Computed values

r2SCAN+rVV10 with HSE06 band edges gives a tetragonal CoSn₂(110)/4H-CdBr₂(0001) [4H polytype] stack (remark: this method failed a lab check: a barrier's change between two metals on one substrate) an electron injection barrier of 0.49 eV and a hole injection barrier of 3.40 eV.
r2SCAN+rVV10 with HSE06 band edges gives a hexagonal Ti(101̄0)/tetragonal AcOCl(001) stack (remark: this method failed a lab check: a barrier's change between two metals on one substrate) an electron injection barrier of 1.00 eV and a hole injection barrier of 4.69 eV.
r2SCAN with hybrid band edges gives the amorphous Al₀.₉Zn₀.₁O₁.₄₅/1L WS₂ heterojunction (remark: a learned potential made the glass; this method failed its lab check) a ΔEc (Al₀.₉Zn₀.₁O₁.₄₅ minus WS₂) of 1.627 eV and a ΔEv (barrier for holes from WS₂ into Al₀.₉Zn₀.₁O₁.₄₅) of 3.103 eV.
r2SCAN+rVV10 with HSE06 band edges gives P42/mnm IrO2(101) on P21/c As2S3(010) (remark: this method failed a lab check: a barrier's change between two metals on one substrate) an electron injection barrier of 1.32 eV and a hole injection barrier of 1.39 eV.
r2SCAN+rVV10 with HSE06 band edges gives X1 oxyorthosilicate-type La₂SiO₅(1̄01) with a Cu₃Au(111) overlayer an electron injection barrier of 3.04 eV.
r2SCAN+rVV10 with HSE06 band edges predicts that In₂O₃(110) (bixbyite type) with a RuAl(110) overlayer (remark: the interface didn't stay intact) has an electron injection barrier of -0.43 eV.
r2SCAN+rVV10 with HSE06 band edges gives orthorhombic perovskite-type NaTaO₃(120) with a Pt(111) overlayer an electron injection barrier of 1.18 eV.
r2SCAN with HSE06 band edges gives Ga₂AsSb(110) covered by MoN (remark: this method failed a lab check: a barrier's change between two contacts on one III–V crystal; this method failed a lab check: a barrier's change between two nitrides or other such compounds on Si or Ge) an electron injection barrier of -0.18 eV and a hole injection barrier of 0.59 eV.
r2SCAN with HSE06 band edges predicts that Ge(110) covered by PdIn (remark: this method failed its lab check) has an electron injection barrier of 0.60 eV and a hole injection barrier of 0.05 eV.
r2SCAN with HSE06 band edges gives HfNi2Ga on Ga2AsSb(001) (remark: this method failed its lab check) an electron injection barrier of 0.18 eV and a hole injection barrier of 0.23 eV.
r2SCAN with HSE06 band edges predicts that Fe3Ga on α-Ga2O3(11-20) (remark: this method failed its lab check) has an electron injection barrier of 1.25 eV and a hole injection barrier of 3.37 eV.
r2SCAN+rVV10 with HSE06 band edges gives a cubic YSe(100)/tetragonal AlInAs₂(001) [zincblende (100)] stack (remark: this method failed a lab check: a barrier's change between two metals on one substrate) an electron injection barrier of 0.20 eV and a hole injection barrier of 1.20 eV.
r2SCAN with HSE06 band edges gives Si(111) covered by C₄₉-TiSi₂, with segregated F (remark: this method failed its lab check) an electron injection barrier of 0.37 eV and a hole injection barrier of 0.75 eV.
r2SCAN with HSE06 band edges predicts that Ge(110) covered by ErSb (remark: this method failed its lab check; 4f levels left out) has an electron injection barrier of 0.58 eV and a hole injection barrier of 0.07 eV.
r2SCAN+rVV10 with HSE06 band edges predicts that a hexagonal AuSn(101̄0)/tetragonal InPS₄(100) stack (remark: this method failed a lab check: a barrier's change between two metals on one substrate) has an electron injection barrier of 1.70 eV and a hole injection barrier of 1.76 eV.
r2SCAN+rVV10 with HSE06 band edges predicts that a trigonal HfTe₂(0001)/tetragonal TeO₂(110) stack (remark: this method failed a lab check: a barrier's change between two metals on one substrate) has an electron injection barrier of 2.79 eV and a hole injection barrier of 1.33 eV.